Simulation summary

ωB97M-V/C-PCM//B3LYP-D4 predicts that the aqueous reaction H2O + GeF(OH)2(GeH3) → GeH4 + GeF(OH)3 (undissociated molecules at 1 mol/L in pure water, no explicit solvent) (remark: checked against only a few measurements) has a Gibbs free energy of reaction at 25 °C of -10.3 kJ/mol.

ωB97M-V/SMD//B3LYP-D4 predicts that the conversion of S(O)$_{2}$(OH)(OOH) and SiH(SiH$_{3}$)$_{2}$(OSiH$_{3}$) to H$_{2}$SO$_{4}$ and Si(OH)(SiH$_{3}$)$_{2}$(OSiH$_{3}$) in an aqueous medium (undissociated molecules at 1 mol/L in pure water, no explicit solvent) (remark: checked against only a few measurements) has a Gibbs free energy of reaction at 25 °C of -453.3 kJ/mol and an electronic energy change of the reaction of -460.2 kJ/mol.

ωB97M-V/C-PCM//B3LYP-D4 gives the conversion of HF and Hf(OH)$_{3}$(OHfF$_{3}$) to HfF$_{4}$ and Hf(OH)$_{4}$ in an aqueous medium (undissociated molecules at 1 mol/L in pure water, no explicit solvent) (remark: checked against only a few measurements) a Gibbs free energy of reaction at 25 °C of -17.9 kJ/mol.

ωB97M-V/C-PCM//B3LYP-D4 gives the aqueous reaction HOOCCOOH + Ge(OH)3(OGe(OH)3) → Ge(OH)3(OC(O)(C(O)(OH))) + Ge(OH)4 (undissociated molecules at 1 mol/L in pure water, no explicit solvent) (remark: checked against only a few measurements) a Gibbs free energy of reaction at 25 °C of 4.4 kJ/mol.

ωB97M-V/SMD//B3LYP-D4 gives the conversion of H$_{2}$O$_{2}$ and SiF$_{2}$(OH)$_{2}$ to H$_{2}$O and SiF$_{2}$(OH)(OOH) in an aqueous medium (undissociated molecules at 1 mol/L in pure water, no explicit solvent) (remark: checked against only a few measurements) a Gibbs free energy of reaction at 25 °C of 35.2 kJ/mol and an electronic energy change of the reaction of 23.4 kJ/mol.